| Crystal | Symmetry | Case | Theory | Remark | Result |
|---|---|---|---|---|---|
| delta-TiN | - | Ni–vacancy complex (Ni_Ti–V_Ti), lowest-energy state along the hop path | r2SCAN | not checked against measurements | lowest principal value of the force dipole tensor (positive when it dilates the crystal) -8.2 eV; median of the three elastic dipole tensor eigenvalues (positive when the crystal tends to expand) -3.6 eV; highest principal component of the elastic dipole tensor, P_max (positive for expansion of the host) -1.4 eV |
| cubic Y2O3 | Ia-3 | Hf on Y's site next to interstitial H, in its lowest form at each charge | r2SCAN | not checked against measurements | lowest eigenvalue of the elastic dipole tensor in charge state 0 (positive for lattice expansion) -6.9 eV; P2 (q = 0), elastic dipole tensor eigenvalue with P1 ≤ P2 ≤ P3 (positive for expansion) -4.9 eV; largest principal value of the elastic dipole tensor in charge state 0 (positive for lattice expansion) -2.6 eV |
| zincblende Si0.5Ge0.5 | F-43m, #216 | vanadium at an interstitial site, ordered alloy, at the energy minimum of the migration path | HSE06 | not checked against measurements | lowest eigenvalue of the elastic dipole tensor in charge state 0 (positive for lattice expansion) 1.2 eV; P2 (q = 0), elastic dipole tensor eigenvalue with P1 ≤ P2 ≤ P3 (positive for expansion) 1.2 eV; largest principal value of the elastic dipole tensor in charge state 0 (positive for lattice expansion) 3.3 eV |
| 4H-SiC | P63mc, #186 | Mg–C complex (Mg_Si–C_i), lowest-energy configuration for each charge state | HSE06 | not checked against measurements | lowest principal elastic dipole moment at charge -1 and EF = Ev (positive sign: defect expands the lattice) 15.0 eV; middle of the three eigenvalues of the elastic dipole P, charge state q = -1, Fermi level pinned at the VBM, P > 0 for expansion 23.3 eV; elastic dipole tensor, max. principal value (q = -1, EF at VBM, > 0 for expansion) 38.6 eV |
| Si2N2O | Cmc21, #36 | Al–N complex (Al_Si–N_O), lowest-energy configuration for each charge state | HSE06 | the pair may not be bound; not checked against measurements | lowest principal elastic dipole moment at charge -2 and EF = Ev (positive sign: defect expands the lattice) 5.5 eV; middle of the three eigenvalues of the elastic dipole P, charge state q = -2, Fermi level pinned at the VBM, P > 0 for expansion 10.0 eV; elastic dipole tensor, max. principal value (q = -2, EF at VBM, > 0 for expansion) 17.8 eV |
| rhombohedral AlLaO3 | - | K at an interstitial site, lowest-energy state along the hop path | HSE06 | rough, as the host's stress is far from linear; a rival form or path lies close; not checked against measurements | lowest principal elastic dipole moment at charge +1 and EF = Ev (positive sign: defect expands the lattice) 26.2 eV; middle of the three eigenvalues of the elastic dipole P, charge state q = +1, Fermi level pinned at the VBM, P > 0 for expansion 30.0 eV; elastic dipole tensor, max. principal value (q = +1, EF at VBM, > 0 for expansion) 43.7 eV |
| cubic diamond (C) | - | Al–Si complex (Al_C–Si_C), lowest-energy configuration for each charge state | HSE06 | the pair may not be bound | lowest eigenvalue of the elastic dipole tensor in charge state 0 (positive for lattice expansion) 30.1 eV; P2 (q = 0), elastic dipole tensor eigenvalue with P1 ≤ P2 ≤ P3 (positive for expansion) 62.5 eV; largest principal value of the elastic dipole tensor in charge state 0 (positive for lattice expansion) 62.5 eV |
| beta-Ga2O3 | C2/m, #12 | Zn–Ga complex (Zn_Ga–Ga_i), lowest-energy configuration for each charge state | DD-r2SCAN | not checked against measurements | lowest principal elastic dipole moment at charge +2 and EF = Ev (positive sign: defect expands the lattice) 9.4 eV; middle of the three eigenvalues of the elastic dipole P, charge state q = +2, Fermi level pinned at the VBM, P > 0 for expansion 18.3 eV; elastic dipole tensor, max. principal value (q = +2, EF at VBM, > 0 for expansion) 25.4 eV |
| wurtzite AlN | P63mc, #186 | Zr–Zr complex (Zr_Al–Zr_Al), lowest-energy configuration for each charge state | DD-r2SCAN | not checked against measurements | lowest principal elastic dipole moment at charge -1 and EF = Ev (positive sign: defect expands the lattice) 6.7 eV; middle of the three eigenvalues of the elastic dipole P, charge state q = -1, Fermi level pinned at the VBM, P > 0 for expansion 36.4 eV; elastic dipole tensor, max. principal value (q = -1, EF at VBM, > 0 for expansion) 40.7 eV |
| alpha-Al2O3 | R-3c | interstitial C, in its lowest form at each charge | DD-r2SCAN | not checked against measurements | lowest eigenvalue of the elastic dipole tensor in charge state 0 (positive for lattice expansion) 14.5 eV; P2 (q = 0), elastic dipole tensor eigenvalue with P1 ≤ P2 ≤ P3 (positive for expansion) 16.6 eV; largest principal value of the elastic dipole tensor in charge state 0 (positive for lattice expansion) 29.1 eV |
| diamond-cubic Ge | - | C–S complex (C_Ge–S_Ge), lowest-energy configuration for each charge state | DD-r2SCAN | - | lowest eigenvalue of the elastic dipole tensor in charge state 0 (positive for lattice expansion) -14.2 eV; P2 (q = 0), elastic dipole tensor eigenvalue with P1 ≤ P2 ≤ P3 (positive for expansion) -14.2 eV; largest principal value of the elastic dipole tensor in charge state 0 (positive for lattice expansion) 5.0 eV |
| hexagonal GaN | - | Ca–F complex (Ca_Ga–F_N), lowest-energy configuration for each charge state | HSE06 | not checked against measurements | lowest principal elastic dipole moment at charge +1 and EF = Ev (positive sign: defect expands the lattice) 12.8 eV; middle of the three eigenvalues of the elastic dipole P, charge state q = +1, Fermi level pinned at the VBM, P > 0 for expansion 19.1 eV; elastic dipole tensor, max. principal value (q = +1, EF at VBM, > 0 for expansion) 19.9 eV |
| zincblende InP | F-43m, #216 | substitutional Ga impurity at the P site, lowest-energy configuration for each charge state | DD-r2SCAN | the spin is unsure | lowest eigenvalue of the elastic dipole tensor in charge state 0 (positive for lattice expansion) 2.1 eV; P2 (q = 0), elastic dipole tensor eigenvalue with P1 ≤ P2 ≤ P3 (positive for expansion) 3.1 eV; largest principal value of the elastic dipole tensor in charge state 0 (positive for lattice expansion) 7.7 eV |
| alpha-quartz SiO2 | P3221 | Al on Si's site next to Mg on Si's site, in its lowest form at each charge | DD-r2SCAN | the pair may not be bound; the supercell may bias an open shell's anisotropy; not checked against measurements | lowest principal elastic dipole moment at charge -2 and EF = Ev (positive sign: defect expands the lattice) 2.2 eV; middle of the three eigenvalues of the elastic dipole P, charge state q = -2, Fermi level pinned at the VBM, P > 0 for expansion 4.2 eV; elastic dipole tensor, max. principal value (q = -2, EF at VBM, > 0 for expansion) 9.6 eV |
| ZrSiO4 | I41/amd, #141 | Mn at an interstitial site, lowest-energy state along the hop path | PBEsol | the supercell may bias an open shell's anisotropy; not checked against measurements | lowest eigenvalue of the elastic dipole tensor in charge state 0 (positive for lattice expansion) 9.9 eV; P2 (q = 0), elastic dipole tensor eigenvalue with P1 ≤ P2 ≤ P3 (positive for expansion) 12.7 eV; largest principal value of the elastic dipole tensor in charge state 0 (positive for lattice expansion) 17.5 eV |
| zincblende CdTe | F-43m, #216 | vacancy–H complex (V_Cd–H_i), lowest-energy configuration for each charge state | HSE06 | not checked against measurements | lowest principal elastic dipole moment at charge -1 and EF = Ev (positive sign: defect expands the lattice) -4.8 eV; middle of the three eigenvalues of the elastic dipole P, charge state q = -1, Fermi level pinned at the VBM, P > 0 for expansion -3.6 eV; elastic dipole tensor, max. principal value (q = -1, EF at VBM, > 0 for expansion) -3.6 eV |